Calculated properties

- Cl9 Mo2 Rb3 (space group P63/mmc, hexagonal): r2SCAN+U+rVV10 electron mass (in the ab plane) 2.2 m_e, electron mass (along c) 30 m_e
- Ca1 Cs2 Mg1 P2 (space group P-4m2, tetragonal): r2SCAN+rVV10 electron mass (in the ab plane) 0.34 m_e, electron mass (along c) 1.0 m_e
- Li2 O4 Pd3 (space group Immm, orthorhombic): DFT (r2SCAN) electron mass (along b) 0.83 m_e, electron mass (along a) 2.1 m_e, electron mass (along c) 6.2 m_e
- Ba1 Bi2 O4 (space group R-3m, rhombohedral): r2SCAN+rVV10 electron mass (in the ab plane) 1.3 m_e, electron mass (along c) 14 m_e
- C13H18N2O2S (space group P-1): r2SCAN+rVV10 electron mass (at 19° from [101]) 2.5 m_e, electron mass (at 19° from [10−1]) 4.5 m_e, electron mass (at 13° from the normal to the ac plane) 11 m_e
- bismuth tungstate (space group C2/m, monoclinic): DFT (r2SCAN) electron mass (along b) 1.2 m_e, electron mass (along c) 2.2 m_e, electron mass (normal to the bc plane) 8.1 m_e
- Ce2 O9 Th3 (space group I-4m2, tetragonal): r2SCAN+U electron mass (in the ab plane) 1.1 m_e, electron mass (along c) 41 m_e
- Cr2 K1 O8 Pr1 (space group P-3m1, trigonal): DFT (r2SCAN) electron mass (in the ab plane) 1.7 m_e, electron mass (along c) 23 m_e
- BaCl2·H2O (space group Pnma, orthorhombic): DFT (r2SCAN) electron mass (along b) 0.42 m_e, electron mass (along c) 0.48 m_e, electron mass (along a) 0.48 m_e
- C22H10O4 (space group P-1, triclinic): r2SCAN+rVV10 electron mass (at 24° from [110]) 0.99 m_e, electron mass (at 18° from [1−1−1]) 2.6 m_e, electron mass (at 13° from [1−11]) 5.8 m_e
- La1 Li1 O1 S1 (space group P4/nmm, tetragonal): DFT (r2SCAN) electron mass (in the ab plane) 0.55 m_e, electron mass (along c) 2.7 m_e
- La4 N2 Se3 (space group Pnma, orthorhombic): r2SCAN+rVV10 electron mass (along c) 1.0 m_e, electron mass (along a) 1.1 m_e, electron mass (along b) 1.1 m_e